Simulation summary

amorphous SiO2 with 4.1 OH per nm², reaction O-H* + O-In(OH)2* → (O)2In(OH)* + H2O (condensation; following O-H* + InMe3 → O-InMe2* + CH4 and then O-InMe2* + H2O → O-InMe(OH)* + CH4 and then O-InMe(OH)* + H2O → O-In(OH)2* + CH4; the grafted In is bonded to one O and one OH of the surface), 1.45 nm² cell by HSE06-D3(BJ)//r2SCAN+rVV10 with a CCSD(T) cluster correction (remark: not checked against measurements; one patch of a glass that a learned potential made) -> energy barrier 0.33 eV, reverse activation energy relative to the adsorbed products 0.25 eV, effective barrier with desorption included (largest climb from any state to a later one along the reaction path) 0.95 eV
(110) surface of germanium with every outermost atom terminated by a single hydrogen atom, etch step (*Ge)(*GeH)2Ge(OH) + H2O(g) → (*GeH)2Ge(OH)2 + *GeH (H2O breaking the Ge-Ge back bond), simulation cell of 1.36 nm² by r2SCAN+rVV10 (remark: this method missed its lab check on barriers; a higher saddle may lie on the way; the saddle covers only part of the step) -> activation energy from the adsorbed state 1.44 eV, E_TS (relative to separated reactants) 1.07 eV, reverse activation energy 0.77 eV